Computed values

MACE-MPA-0 (machine-learned potential) gives Ca2TeSe2 [I4/mmm] (remark: without LO-TO splitting) a highest phonon wavenumber at q = 0 (without LO–TO splitting) of 191 1/cm.
r²SCAN+D3(BJ) gives C4H7BrINS2 [Cc] (remark: without LO-TO splitting) a highest phonon wavenumber at q = 0 (without LO–TO splitting) of 3169 1/cm.
LDA predicts that Sc2GaZn [Fm-3m] (remark: without LO-TO splitting) has a highest phonon wavenumber at q = 0 (without LO–TO splitting) of 251 1/cm.
SevenNet-0 (machine-learned potential) gives AsSO [I4/mmm] (remark: without LO-TO splitting) a highest phonon wavenumber at q = 0 (without LO–TO splitting) of 489 1/cm.
PET-OMat-S (machine-learned potential) gives ZnInGaSe2Te2 [C2] (remark: without LO-TO splitting) a highest phonon wavenumber at q = 0 (without LO–TO splitting) of 222 1/cm.
SevenNet-0+D3(BJ) (machine-learned potential) predicts that Cd3Zn5S6Te2 [P3m1] (remark: without LO-TO splitting) has a highest phonon wavenumber at q = 0 (without LO–TO splitting) of 306 1/cm.
MACE-MPA-0 (machine-learned potential) gives RbAlI4O12 [C2] (remark: without LO-TO splitting) a highest phonon wavenumber at q = 0 (without LO–TO splitting) of 785 1/cm.
r²SCAN gives LuNi6Se8 [Fm-3m] (remark: without LO-TO splitting) a highest phonon wavenumber at q = 0 (without LO–TO splitting) of 271 1/cm.
MACE-MPA-0 (machine-learned potential) gives Sr2TiIrO6 [C2/m] (remark: without LO-TO splitting) a highest phonon wavenumber at q = 0 (without LO–TO splitting) of 694 1/cm.
MACE-MPA-0 (machine-learned potential) predicts that Ba2ZrPdO6 [Fm-3m] (remark: without LO-TO splitting) has a highest phonon wavenumber at q = 0 (without LO–TO splitting) of 653 1/cm.
PBEsol predicts that ZnSiO3 [Cmcm] (remark: without LO-TO splitting) has a highest phonon wavenumber at q = 0 (without LO–TO splitting) of 772 1/cm.
HSE06 gives Mo2P [I4/mcm] (remark: without LO-TO splitting) a highest phonon wavenumber at q = 0 (without LO–TO splitting) of 417 1/cm.
PET-MAD-S 1.6 (machine-learned potential) predicts that W8Pt [I4/mmm] (remark: without LO-TO splitting) has a highest phonon wavenumber at q = 0 (without LO–TO splitting) of 206 1/cm.
PBEsol gives 2H-LiTaSe2 (remark: without LO-TO splitting) a highest phonon wavenumber at q = 0 (without LO–TO splitting) of 401 1/cm.
PET-MAD-S 1.6 (machine-learned potential) predicts that MgAu4In2 [I4/mmm] (remark: without LO-TO splitting) has a highest phonon wavenumber at q = 0 (without LO–TO splitting) of 211 1/cm.
PBEsol predicts that α-Ta2C [P-3m1] (remark: without LO-TO splitting) has a highest phonon wavenumber at q = 0 (without LO–TO splitting) of 668 1/cm.